First-principles data

Crystal & Space group & Functional & Result \\
\hline
In$_4$Se$_5$S & I-4m2, #119 & r2SCAN+rVV10 & heat of formation -0.69 eV atom⁻¹ \\
Y$_3$Pt$_2$Ge$_3$ & Cmcm, #63 & r2SCAN & volume per atom 20.4 Å3/atom \\